First-principles data

Calculations on the attack of H3PO4 in water that splits the In–O bond of the anionic indium silicate model cluster [In(OH)3–OSi(OH)3]⁻ (3 additional explicit waters, etchant concentration 1 mol/L, via initial coordination of the entering group to the metal) with ωB97M-V/SMD//B3LYP-D4 (remark: this method missed its lab check; a structure keeps a stray imaginary mode; includes the metal's uptake of water; the metal may hold too few waters; forms with a further bridge, which can be much lower, were left out) yield a free-energy difference at 25 °C (first intermediate, with the bond intact and a non-water entering group attached to the metal, minus separated reactants) of -73.7 kJ mol⁻¹.
Calculations on the wet-etch scission of the Si-Si bond of the phosphorus-doped silicon model cluster SiF3-SiH2PH2 by OH⁻ (3 extra explicit H2O, [etchant] = 1 M, associative pathway) with DLPNO-CCSD(T)/CBS//B3LYP-D4 plus ωB97M-V/SMD solvation (remark: this method missed its lab check) yield a free energy of intermediate 1 (adduct) at 25 °C with respect to the separated reactants of -62.1 kJ mol⁻¹, a free energy of the second transition state (Si–Si bond breaking) with respect to the isolated reactants at 25 °C of 8.0 kJ mol⁻¹, a relative Gibbs energy ΔG of INT2 (bond cleaved, incoming group bound to the central atom, 25 °C, separated reactants as zero) of -11.9 kJ mol⁻¹ and a Gibbs free energy of the product complex relative to the separated reactants at 25 °C of -176.7 kJ mol⁻¹.
Calculations on the Nb–N bond-breaking step in wet etching of surface-oxidized niobium nitride by aqueous H2O2 (NbO(OH)2-NHNbO(OH)2 cluster, no O–O scission) (3 additional explicit waters, etchant concentration 1 mol/L, via initial coordination of the entering group to the metal) with PBE0-D3(BJ)/SMD//B3LYP-D4 (remark: this method missed its lab check; includes the metal's uptake of water; the metal may hold too few waters; forms with a further bridge, which can be much lower, were left out) yield a free-energy difference at 25 °C (first intermediate, with the bond intact and a non-water entering group attached to the metal, minus separated reactants) of -51.3 kJ mol⁻¹, a Gibbs energy ΔG of transition state 2 (transfer of hydrogen) relative to the infinitely separated reactants at 25 °C of -45.7 kJ mol⁻¹, a ΔG(IM2) relative to isolated reactants (bond unbroken, new metal-bound group other than H₂O, T = 25 °C) of -57.2 kJ mol⁻¹ and a Gibbs free energy change from the isolated reactants to the third transition state (coupled Nb-N cleavage and H transfer) at 25 °C of -49.4 kJ mol⁻¹.
Calculations on the aqueous cleavage of the Si-N bond of SiCl(OH)2-NHSiH3 (a cluster model of nitride with leftover Cl) by F⁻ (3 extra explicit H2O, [etchant] = 1 M, associative pathway) with ωB97M-V/C-PCM//B3LYP-D4 (remark: this method missed its lab check) yield a free energy of intermediate 1 (adduct) at 25 °C with respect to the separated reactants of -26.5 kJ mol⁻¹, a Gibbs energy ΔG of transition state 2 (transfer of hydrogen) relative to the infinitely separated reactants at 25 °C of 53.3 kJ mol⁻¹, a Gibbs free energy of the second intermediate (adduct) relative to the separated reactants at 25 °C of 43.5 kJ mol⁻¹ and a Gibbs free energy of TS3 (Si-N bond cleavage) relative to the separated reactants at 25 °C of 51.1 kJ mol⁻¹.